Simulation summary

We ran B3LYP-D4/C-PCM on hydrolytic Si–H scission in Si(OH)3-H by H3O⁺ under acidic aqueous conditions (3 further explicit waters, etchant at 1 mol/L, associative path) (remark: this method missed its lab check; probably too high, as the hydronium must stay beside the bond) and found that its Gibbs energy change at 25 °C on going from the structure at the foot of the ωB97M-V barrier to the one at its top is 129.4 kJ mol⁻¹.